1. BiGd3O7 [No. 63], neutral Gd-site vacancy (8-fold site), calculated in a cell of 44 atoms: EV93 total spin moment per cell 74 μB, maximum site-projected spin moment 6.753 μB
2. SbSeI [No. 62], Te substitutional on I, dopant: Te, 8.33%: r2SCAN+D3(BJ) total spin moment per cell 0.999 μB, maximum site-projected spin moment 0.389 μB
3. NiAs-type BaO, Gd substitutional on Ba, 1 of 18 replaced: DFT (PBEsol) (remark: doubtful) total spin moment per cell 7.061 μB, maximum site-projected spin moment 6.861 μB
4. AlGa3P4 [No. 2], neutral P interstitial, calculated in a cell of 32 atoms: DFT-LDA (remark: doubtful) total spin moment per cell 0.000 μB, maximum site-projected spin moment 0.000 μB
5. TlK2SbCl6 [No. 146], neutral Cl-site vacancy (site 1 of 2), calculated in a cell of 30 atoms: r2SCAN+D3(BJ)-ATM total spin moment per cell 1 μB, maximum site-projected spin moment 0.401 μB
6. Al3Ga4P7 [No. 119], Si substitutional on P (site 3 of 4), dopant: Si, 14.3%: r2SCAN+D4 (remark: doubtful) total spin moment per cell 0.143 μB, maximum site-projected spin moment 0.059 μB
7. Al6InYN8 [No. 6], neutral N-site vacancy (site 2 of 8), calculated in a cell of 32 atoms: DFT (r2SCAN) total spin moment per cell 1 μB, maximum site-projected spin moment 0.111 μB
8. TiAl4GeO10 [No. 38], N substitutional on O (next to 2 Al and 1 Ti), 1 of 30 replaced: DFT (r2SCAN) total spin moment per cell 1 μB, maximum site-projected spin moment 0.609 μB
9. Sn3PtS5Se3 [Pm], N substituting for S (site 1 of 5), 1 in 10: rVV10 (remark: doubtful: the moment doesn't fit the electron count, so bands are partly filled on this k-mesh) total spin moment per cell 0.852 μB, maximum site-projected spin moment 0.529 μB
10. calcium titanate-type Al2MgO4, Na substitutional on Al, dopant: Na, 8.33%: DFT (PBEsol) total spin moment per cell 1.972 μB, maximum site-projected spin moment 0.274 μB
11. Mo4Se3Te5 [Pm], Al substituting for Mo (site 4 of 4), 25% Al: DFT-LDA (remark: doubtful) total spin moment per cell 0.255 μB, maximum site-projected spin moment 0.126 μB
12. RbBeF3 [P212121], neutral H interstitial, 40-atom cell: OFR2 total spin moment per cell 1 μB